Calculations on KPaO3 (space group Pm-3m) with r²SCAN yield a crystallographic density Dx of 6.39 g/cm^3 and a cohesive energy per atom of 6.52 eV per atom.
With r²SCAN, we obtain for tetragonal Al8CuPt3 (space group #139) a crystallographic density Dx of 7.11 g/cm^3, an energy above the convex hull of competing phases of 3 meV atom⁻¹, a cohesive energy per atom of 4.91 eV per atom and a density of states at the Fermi level of 0.36 per eV per atom.
With r2SCAN+rVV10, we obtain for tetragonal HfBa2Se4 (space group #139) a theoretical minimum direct band gap of 0.96 eV.
With r2SCAN, of the electrons alone, at long wavelengths, we obtain for orthorhombic Pb2OClF (space group #67) a refractive index of 2.101 and an optical anisotropy Δn of 0.084.